{"formula": "one Pd atom on free-standing graphene with a divacancy whose 4 rim atoms are replaced by N and O in turn", "case": "where it lands", "xc": "r2SCAN+rVV10", "remark": "the spin state depends on the k-mesh", "atomic moment of palladium by Hirshfeld analysis [Bohr magnetons]": 0.53, "total spin moment M_tot [Bohr magnetons]": 0.58}